Task: estimate the r2SCAN on r2SCAN+rVV10 geometries result for one H2 molecule in a-Al2O3 (at one cell's bottleneck, in a ring of 4 Al and 4 O atoms, centred 1.73 Å from the nearest atom of the undisturbed glass, closest contact H to Al 1.83 Å) (remark: not checked against measurements; a learned potential made the glass).
Answer: gas permeation barrier, taken as the maximum insertion energy along the easiest path through the glass with respect to the free gas 2.38 eV and overall diffusion barrier along the optimal minimum-energy path (MEP) through the glass, referenced to the lowest-energy site 2.18 eV

Task: estimate the scalar-relativistic CCSD(T) result for a free pair of neutral sulfur and calcium atoms (lowest electronic state found, spin-unrestricted) (remark: less sure, as one determinant describes the pair poorly; unlike r2SCAN's).
Answer: N↑ − N↓ at 1.3 Å separation 0.00

Task: estimate the r2SCAN+rVV10 result for the reaction O-H* + AlMe3 → O-AlMe2* + CH4 (first ligand exchange) on amorphous InGaZnO4 with a surface OH concentration of 6.9 per nm² (1.16 nm² cell) (remark: this method missed its lab check on barriers; one patch of a glass that a learned potential made).
Answer: ΔE‡ (from the adsorbed state) 0.47 eV, relative energy of the transition state (zero = separated reactants) -1.39 eV and barrier for the back reaction of the adsorbed products 1.94 eV

Q: What does r2SCAN+rVV10 give for the etch step (*Ge)2(*GeCl)GeCl + HF(g) → (*Ge)2GeClF + *GeHCl (HF breaking the Ge-Ge dimer bond) on chlorine-passivated Ge(100)-2×1 surface with one chlorine atom on each dimer atom (1.28 nm² cell) (remark: so low a frequency is only rough)?
A: The transition-state imaginary frequency ν‡ (lower limit) is 171 cm^-1.

Task: estimate the PBEsol result for Pca2₁ Hf0.25Zr0.75O2 with 3.12% Sr on cation sites, compensated by vacancies on 1.56% of O sites (stress-free, one quasi-random Zr24Hf7SrO63 cell) (remark: not checked against measurements).
Answer: orientationally averaged ε_∞ 5.36

Q: What does r2SCAN+rVV10 give for Sc-doped wurtzite GaN with Sc on 8.33% of cation sites (stress-free, one quasi-random Ga44Sc4N48 cell) (remark: not checked against measurements)?
A: The k_t² is 2.8 %.

Task: estimate the r2SCAN+rVV10 result for a freestanding anatase (I41/amd) TiO2 (101) slab with 4 cation layers (at -2% biaxial strain, bare) (remark: the same calculation in HSE06 missed its lab check; the k-mesh can miss a band edge).
Answer: ionization energy from the bulk VBM averaged over both surfaces 7.64 eV

Task: estimate the PBE0-D3(BJ) result for the gas-phase reaction AlCl2(NHiPr) → AlHCl2 + HN=CMe2 (remark: not checked against measurements; the saddle lies below the separated products).
Answer: ΔH‡_298K for a single step 120.4 kJ/mol and single-step entropy of activation, ΔS‡, at 298 K and 1 bar -8 J/(mol K)

Task: estimate the harmonic transition-state theory on RPBE//rev-vdW-DF2 result for Ir(PF3)4* → Ir(PF3)3* + PF3* on Al/Ir-terminated IrAl(110) (remark: the saddle is mainly another motion than the bond's breaking).
Answer: 200 °C forward rate constant, log10(k/s⁻¹) 11.0, 300 °C forward rate constant, log10(k/s⁻¹) 11.2, 400 °C forward rate constant, log10(k/s⁻¹) 11.3 and 300 °C reverse rate constant per site at unit coverages, log10(k/s⁻¹) -12.4

Q: What does r2SCAN+rVV10//rev-vdW-DF2 give for the reaction 3/4 WSi2(s) + WF6(g) → 7/4 W(s) + 3/2 SiF4(g) (remark: this method missed its lab check, putting depositions too far uphill)?
A: The ΔE_elec of reaction is -4.36 eV, the free energy change of the reaction at 200 °C, 1 bar of each gas is -4.69 eV, the free energy change of the reaction at 300 °C, 1 bar of each gas is -4.76 eV and the free energy change of the reaction at 400 °C, 1 bar of each gas is -4.83 eV.

Q: What does PBEsol ΔSCF on r2SCAN geometries give for a defect pair of sulfur-site carbon and sulfur-site carbon in molybdenite (MoS2) in P63/mmc (2H polytype, at the measured lattice, charge 0, atom: Mo with 2 C at 2.02 to 2.03 Å and 4 S at 2.40 Å, 2.0 Å from the defect) (remark: such values missed their lab check, which had only other elements)?
A: The Mo 3d XPS chemical shift relative to the defect-free host is -0.40 eV.

Task: estimate the r2SCAN+rVV10 result for the reaction Si-N + CH3OH → Si-OCH3 + H-N of one molecule with one Si-N bond in SiN:H (amorphous, H content 20 at.%, model Si44N62H26) (mean over 3 typical bonds) (remark: barely checked against measurements; the glass is a bond-switching model; probably about 0.2 eV too low, to judge by coupled cluster on molecules; many such bonds gave no path; at some sites the attacked bond doesn't fully break; a higher saddle may lie on the way; at some sites it includes the molecule's move from another atom, where it may react more easily).
Answer: ΔE‡ relative to the molecule's lowest minimum beside the bond 1.84 eV

Task: estimate the HSE06 result for ruthenium in an interstitial position in monoclinic HfO2 (net spin 1 μB at charge +1 and 0 μB at charge 0) (remark: the host also self-traps holes; such barriers missed their lab check, and real ones can be far lower).
Answer: non-radiative hole-capture barrier by Marcus theory, starting from charge state 0 2.41 eV

Task: estimate the B2GP-PLYP-D3(BJ)//ωB97X-D3(BJ) result for the gas-phase dissociative electron attachment e⁻ + AlCl2Br → AlCl2 + Br⁻ (remark: not checked against measurements).
Answer: thermochemical reaction threshold ΔE(0 K) 0.96 eV

Q: What does optB86b-vdW on r2SCAN geometries give for titanium-site gold in TiSi2 in Fddd (rich limits set by the pure elements or spontaneous vacancies, ignoring other compounds) (remark: not checked against measurements)?
A: The heat of solution of bulk gold at the Ti-rich limit is 2.96 eV and the heat of solution of bulk gold at the Si-rich limit is 1.30 eV.

Task: estimate the r2SCAN-D4//ωB97X-D3(BJ) result for the bimolecular gas-phase exchange YCl3 + AlH3 → YHCl2 + AlH2Cl (remark: not checked against measurements).
Answer: enthalpy change of the reaction at 298 K 70.1 kJ/mol

Q: What does rev-vdW-DF2 give for the band of the scissor of SiH2 bonded to two O (one mode per cell) at the reacting site after the step O-SiH3* + H2O → O-SiH2(OH)* + H2 (earlier: SiH3(NiPr2) binds at O-H and loses NiPr2 as HNiPr2) on (101) surface of α-cristobalite SiO2 with 4.9 Q³ silanols/nm² (1.6 nm² cell) (remark: such values missed their lab check in r2SCAN+rVV10; the product may have lower forms)?
A: The harmonic frequency ω is 943 cm^-1.

Task: estimate the RPBE//rev-vdW-DF2 result for RhCl(PF3)* → Rh(PF3)* + Cl* on Rh(111) (remark: this method puts whole depositions too far uphill).
Answer: reaction energy E_rxn, non-interacting separate adsorbates 0.17 eV

Task: estimate the r2SCAN+rVV10//rev-vdW-DF2 result for CHNH* → CNH* + H* on Ni(111) (remark: the same calculation in rev-vdW-DF2 missed its lab check).
Answer: forward activation barrier from the adsorbed reactant 0.93 eV

Q: What does PBEsol give for the band of the O-H stretch of OH bonded to Ge (one mode per cell) at the reacting site after the step H2O(g) → OH* + H* (at the two atoms of one dimer (bare Ge and bare Ge)) on otherwise H-covered Si(001)-2×1 (2.4 nm² cell) (remark: the product may have lower forms)?
A: The harmonic frequency ω is 3685 cm^-1.

Q: What does r2SCAN+rVV10 give for the P42/nmc polymorph of ZrO2 with an overall cation-site La occupancy of 12.5%, a compensating O-site vacancy fraction of 3.12% and the dopants ordered to fill contiguous cation planes one at a time, perpendicular to the polar polymorph's c axis (stress-free, Zr28La4O62 cell) (remark: the tetragonal cell is distorted, and is tetragonal only on average)?
A: The volume per cation site is 34.88 Å³.

Q: What does HSE06 give for nitrogen-site germanium in GaN (charge +2, spin 3/2, about C3v symmetry, nucleus: N with 4 Ga at 1.90 to 1.97 Å, 3.25 Å from the atom with the most spin, mean of 6 alike)?
A: The ¹⁴N HFC principal value A_ii (lowest in magnitude) is 1.84 MHz, the ¹⁴N HFC principal value A_ii (second largest in magnitude) is 1.86 MHz, the principal ¹⁴N hyperfine coupling constant of largest magnitude is 6.41 MHz and the core-polarization correction to the ¹⁴N Fermi-contact hyperfine coupling is -1.42 MHz.

Q: What does LAK on r2SCAN geometries give for an O atom (bonded to 3 In and 1 Ga; 3.72 Å from the defect) at an O vacancy holding one H (charge -1; as H on metal; the missing O was bonded to 1 In and 3 Ga; nearest metals Ga at 1.8 Å, Ga at 2.2 Å, In at 2.2 Å, Ga at 2.4 Å and Ga at 3.0 Å) in amorphous In-Ga-Zn oxide (In:Ga:Zn = 1:3:2) (remark: such values missed their lab check; a learned potential made the glass; metals trap two of the electrons, and in HSE06 such forms are almost never as stable as charge +1; includes a lasting rearrangement of the glass)?
A: The ¹⁷O quadrupole coupling constant (C_Q) is -2.56 MHz.

Task: estimate the rev-vdW-DF2//r2SCAN+rVV10 result for the reaction Ru(EtCp)(dmpd) → Ru(EtCp)* + dmpd* (Ru(EtCp)(dmpd) = (2,4-dimethylpentadienyl)(ethylcyclopentadienyl)ruthenium) at a full inhibitor layer of bis(dimethylamino)dimethylsilane (bound by SiMe2(NMe2)2 → SiC4H12N* + C2H6N*; 1.1 per nm²), less one molecule per cell, on TiN(100) (clean surface) (1.78 nm² cell) (remark: not checked against measurements).
Answer: ΔE_r for forming the adsorbed products from the non-interacting reactants -0.92 eV

Task: estimate the ωB97X-D3(BJ) result for the bimolecular gas-phase exchange SiH2I2 + AlH3 → SiH3I + AlH2I.
Answer: reaction entropy ΔS_r (298 K, 1 bar) 11.1 J/(mol K) and ZPE correction to ΔH_rxn 5.3 kJ/mol

Task: estimate the PBE0-D3(BJ) on r2SCAN+rVV10 geometries result for one Ne atom in amorphous SiBCN with 8% H (modelled as Si28B24N54C8H10) (at one cell's bottleneck, in a ring of 7 Si, 2 B and 9 N atoms, centred 1.73 Å from the nearest atom of the undisturbed glass, closest contact Ne to H 1.84 Å) (remark: not checked against measurements; the glass is a bond-switching model; the top is approximate, as no saddle converged).
Answer: gas permeation barrier, taken as the maximum insertion energy along the easiest path through the glass with respect to the free gas 0.20 eV and overall diffusion barrier along the optimal minimum-energy path (MEP) through the glass, referenced to the lowest-energy site 0.30 eV

Task: estimate the r2SCAN result for GaP.
Answer: lattice parameter a 5.467 angstrom
In experiments on it, a = 5.449 Å (cubic, 300 K).

Task: estimate the LDA result for (Y, P) co-doped rutile TiO2 with 1 Y and 1 P on Ti sites in 8 formula units (lowest arrangement found, stress-free, space group P1, the ideal rutile cell's axes a ≤ b) (remark: not checked against measurements; the cell is polar, so this may be a frozen ferroelectric's response; undoped rutile TiO2 comes out much too soft; includes local shifts around the defects).
Answer: ionic polarization P_ion (nominal charges) 33.2 μC/cm²

Q: What does rev-vdW-DF2 give for Al(CH3)3 adsorbed on Al/Ni-terminated NiAl(110) precovered with 1.2 iPr-amd per nm² (1.64 nm² cell, iPr-amd: N,N'-diisopropylacetamidinate) (remark: this method missed its lab check on clean surfaces; the clean surface's cell may differ in width)?
A: The ΔΔE_ads vs. clean surface (positive = weaker binding) is 0.39 eV.

Q: What does rev-vdW-DF2//r2SCAN+rVV10 give for the etch step (*Ge)(*Si)SiCl2 → the surface without it + SiCl2(g) (SiCl2 leaving; once the site has reacted with 1 HCl) on Si0.5Ge0.5(100)-(2×1), with one Cl on each dimer atom (1.22 nm² cell) (remark: r2SCAN+rVV10 missed its lab check on barriers; a lower path may exist; includes the strain of a crowded layer; one random arrangement of the alloy; the product is barely a minimum; the saddle may be that of another motion)?
A: The E_TS − E_products(ads) is 0.07 eV.

Task: estimate the PBE0-D3(BJ)//ωB97X-D3(BJ) result for the InO⁺ (weakly bound cluster of fragments) + OH + 2e⁻ product channel of electron collisions with InO(OH) in the gas phase (remark: not checked against measurements).
Answer: thermochemical reaction threshold ΔE(0 K) 11.71 eV

Task: estimate the scalar-relativistic r2SCAN result for a free pair of neutral sodium and cadmium atoms (lowest electronic state found, positive if the Cd end is positive).
Answer: permanent dipole moment (PDM) at R = 0.5 Å -0.06 D, permanent dipole moment (PDM) at R = 0.6 Å -0.20 D, permanent dipole moment (PDM) at R = 0.7 Å -0.06 D, permanent dipole moment (PDM) at R = 0.8 Å 1.16 D, permanent dipole moment (PDM) at R = 0.9 Å -2.40 D and permanent dipole moment (PDM) at R = 1 Å -2.96 D